Computed values

HSE gives MoNi3(001) surface (space group Pmmn) (thickness t = 4.4 Å) a work function of 4.88 eV.
r²SCAN+SOC predicts that Sr4IrPd(001) surface (space group C2/c) (thickness t = 9.6 Å) has a work function of 2.53 eV.
r²SCAN+rVV10 predicts that NbNiGe(100) surface (space group Pnma) (thickness t = 6.2 Å) has a work function of 4.83 eV.
LDA predicts that the (100) surface of Pd8SbP2 (space group C2/m) (7.1 Å film) has a work function of 4.86 eV.
r²SCAN gives Y3ZnN(100) surface (space group Cmcm) (thickness t = 7.0 Å) a work function of 2.53 eV.
r²SCAN gives NiSiP2(11-20) surface (space group P3m1) (thickness t = 8.6 Å) a work function of 5.13 eV.
r²SCAN predicts that a (101) film of Co3Ni2Al5 (approx. thickness: 11 Å, orientation: {510} (parent cubic basis), substitution: Cu for outermost Al) (remark: doubtful) has a work function of 4.32 eV.
N12 gives Nb2Cu(100) surface (space group P4/nmm) (thickness t = 8.1 Å) a work function of 3.35 eV.
BEEF-vdW gives the (10-10) surface of GdPdIn (space group P-62m) (6.6 Å film) a work function of 3.23 eV.
HSE gives HfZrCTe(11-20) surface (space group P-3m1) (thickness t = 5.2 Å) a work function of 3.85 eV.
GGA-PBEsol predicts that MnPt2Zn8(001) surface (space group Immm) (thickness t = 10.5 Å) (remark: not the ground state) has a work function of 4.47 eV.
r²SCAN+SOC gives the (101) surface of NbV4Pt5 (space group P4/mmm) (10.7 Å film) a work function of 4.49 eV.
optB88-vdW gives In2Te(110) surface (space group C2/m) (thickness t = 12.4 Å) a work function of 4.33 eV.
r²SCAN gives CoPdSi(100) surface (space group P4/nmm) (thickness t = 10.5 Å) a work function of 4.63 eV.
LDA gives MgZn2Al2(100) surface (space group I4/mmm) (thickness t = 7.7 Å) (remark: doubtful) a work function of 4.16 eV.
LDA predicts that the (010) surface of BaSi2 (barium silicide) (space group C2/m) (thickness t = 10.4 Å) has a work function of 3.45 eV.
GGA-PBEsol predicts that the (110) surface of PbFe2SnO6 (space group Pmn21) (8.9 Å film) (remark: not the ground state) has a work function of 4.58 eV.
mTASK predicts that Hf4Ru5Sn(101) surface (space group P4/mmm) (thickness t = 9.5 Å) has a work function of 2.74 eV.
LDA gives the (111) surface of L12 TiIr3 (space group Pm-3m) (8.9 Å film) a work function of 5.35 eV.
r²SCAN gives K2NiF4-type Sr2VO4(100) surface (thickness t = 7.6 Å) a work function of 2.52 eV.
HSE gives the (100) surface of CuZn3Ga (space group Cmcm) (8.6 Å film) a work function of 4.55 eV.
r²SCAN+D3(BJ)-ATM predicts that MgSc3Ru2(110) surface (space group P4/mmm) (thickness t = 4.5 Å) has a work function of 3.82 eV.
r²SCAN predicts that a (110) film of LaO (lanthanum monoxide) (roughly 10 angstroms thick) has a work function of 2.34 eV.
HSE predicts that the (110) surface of Zr2PdAl (space group P4/mmm) (6.4 Å film) has a work function of 3.91 eV.